## 4H-SiC (P6$_{3}$mc), $\mathrm{Al_{Si}}$-$\mathrm{O_{C}}$, polytype 4H, defect charge -1, local symmetry C1
RPBE at r2SCAN's lattice results
remark: the structure may be metastable in r2SCAN
mean distance from O to 2 Si neighbours (for the defect's O): 1.752 Å